Crystal, Space group, System, Theory, Calculated band gap [eV]
CdHgAsBr, #51, "two-dimensional structure, 2L", HSE06+D3, 2.0
In3As2Sb, Cmc21, "(110) surface, 8.6 Å film", HISS+SOC, 1.7